DFT results

monoclinic Zn$_{4}$SnS$_{6}$ (zinc tin sulfide) (No. 9) | MACE-MPA-0 (machine-learned potential) | E$_{f}$: -0.52 eV per atom
monoclinic Ge2 N4 Si1 (No. 9) | DFT (PBE) | E$_{f}$: -0.30 eV per atom
trigonal HfZrTi$_{2}$Se$_{8}$ (hafnium zirconium titanium selenide) (No. 156) | rev-vdW-DF2 | E$_{f}$: -1.24 eV per atom
orthorhombic ZrHfCu$_{2}$ intermetallic (No. 51) | PET-OMat-S (machine-learned potential) | E$_{f}$: -0.14 eV per atom
orthorhombic Ge1 Si4 Sn3 (No. 35) | rev-vdW-DF2 (remark: doubtful: it includes the strain energy of another functional's geometry) | E$_{f}$: 0.15 eV per atom
monoclinic ZrTiV$_{4}$Si$_{12}$ (zirconium titanium vanadium silicide) (No. 3) | LAK (remark: doubtful: it includes the strain energy of another functional's geometry) | E$_{f}$: -0.35 eV per atom
Ta3WSe8 (Imm2) | PBE+D3(BJ) | E$_{f}$: -0.73 eV per atom
hexagonal V$_{3}$AlC$_{2}$ (vanadium aluminum carbide) (No. 194) | r2SCAN+rVV10 (remark: doubtful: it includes the strain energy of another functional's geometry) | E$_{f}$: -0.65 eV per atom
WMoSTe3 (P-3m1) | DFT-LDA (remark: doubtful: it includes the strain energy of another functional's geometry) | E$_{f}$: -0.29 eV per atom
Pb2ZnH6 (I4/mmm) | PET-MAD-S 1.6 (machine-learned potential) | E$_{f}$: 0.37 eV per atom
trigonal GaAlN$_{2}$ (gallium aluminum nitride) (No. 156), P3m1 ordered phase, 17% dissimilar pairs | DFT (PBE) | E$_{f}$: -0.93 eV per atom
rhombohedral FeCuSi$_{4}$ (iron copper silicide) (No. 166) | PET-OMat-S (machine-learned potential) | E$_{f}$: -0.12 eV per atom
BiNbTe4 (P21/m) | DFT (PBEsol) | E$_{f}$: -0.19 eV per atom
Li2TaNbO6 (P4/mmm) | r2SCAN meta-GGA | E$_{f}$: -2.69 eV per atom
tetragonal MnSn$_{2}$ intermetallic (No. 140) | DFT (PBEsol) | E$_{f}$: -0.05 eV per atom [expt.: formation enthalpy = -27.4 kJ/mol (tetragonal, 298 K)]
orthorhombic Bi1 Mn1 O2 S1 (No. 42) | rev-vdW-DF2 | E$_{f}$: -0.99 eV per atom
hexagonal Co3 Ge2 Si1 Ti3 (No. 174) | DFT (PBE) (remark: doubtful: it includes the strain energy of another functional's geometry) | E$_{f}$: -0.64 eV per atom
cubic PbZrO$_{3}$, Pmmm initial structure | DFT (PBEsol) (remark: doubtful: it includes the strain energy of another functional's geometry) | E$_{f}$: -2.53 eV per atom
tetragonal Ge4 Si3 Sn1 (No. 115) | SCAN (remark: doubtful: it includes the strain energy of another functional's geometry) | E$_{f}$: 0.07 eV per atom
tetragonal S1 Se1 Zn2 (No. 115) | DFT (PBE) | E$_{f}$: -0.75 eV per atom
rhombohedral Ta$_{4}$Ge$_{3}$ (tantalum germanide) (No. 160) | DFT (PBE) | E$_{f}$: 0.09 eV per atom
rhombohedral Ge1 S2 Sb2 Te2 (No. 160) | MACE-MPA-0 (machine-learned potential) (remark: doubtful: it includes the strain energy of another functional's geometry) | E$_{f}$: 0.04 eV per atom
In3Ga2AlN6 (P3m1) | PET-OMat-S+D3(BJ) (machine-learned potential) | E$_{f}$: -0.39 eV per atom
NbMo2ReS8 (Imm2, no. 44) | optB88-vdW | E$_{f}$: -1.08 eV per atom